Calculated properties

## gas-phase electron-impact dissociative ionization CCl2I + e⁻ → Cl⁺ + CClI + 2e⁻
PBE0-D3(BJ)//ωB97X-D3(BJ) results
remark: not checked against measurements
Eth (thermochemical, 0 K): 16.20 eV

## gas-phase dissociative electron attachment e⁻ + Hf(NMe2)3(NEtMe) → Hf(NMe2)3 + NEtMe⁻
ωB97M-V//ωB97X-D3(BJ) results
remark: not checked against measurements
Eth (thermochemical, 0 K): 3.60 eV

## gas-phase DEA channel Ti(SH)3 + e⁻ → Ti(SH)2⁻ + SH
ωB97M-V//ωB97X-D3(BJ) results
remark: not checked against measurements; a ground state's spin is unsure
Eth (thermochemical, 0 K): 1.89 eV

## the gas-phase dissociative ionization e⁻ + Hf(NHMe)4 → Hf(NHMe)3⁺ + NHMe + 2 e⁻
B2GP-PLYP-D3(BJ)//ωB97X-D3(BJ) results
remark: not checked against measurements
Eth (thermochemical, 0 K): 9.71 eV

## the gas-phase ion-pair formation e⁻ + CF2BrCF2Br → CF2BrCFBr⁺ + F⁻ + e⁻, parent molecule: 1,2-dibromotetrafluoroethane
ωB97M-V//ωB97X-D3(BJ) results
remark: not checked against measurements
Eth (thermochemical, 0 K): 10.01 eV

## the gas-phase dissociative ionization e⁻ + Zr(NH2)2(NMe2) → Zr(NH2)2⁺ + NMe2 + 2 e⁻
CCSD(T)//ωB97X-D3(BJ) results
remark: not checked against measurements
Eth (thermochemical, 0 K): 10.16 eV

## gas-phase dissociative electron attachment e⁻ + AlCpH → AlH⁻ + Cp
ωB97M-V//ωB97X-D3(BJ) results
remark: not checked against measurements
Eth (thermochemical, 0 K): 1.97 eV

## gas-phase dissociative ionization e⁻ + NiCl2(thf) → NiCl2⁺ + THF + 2 e⁻, thf: tetrahydrofuran
B2GP-PLYP-D3(BJ)//ωB97X-D3(BJ) results
remark: not checked against measurements; a ground state's spin is unsure
Eth (thermochemical, 0 K): 12.59 eV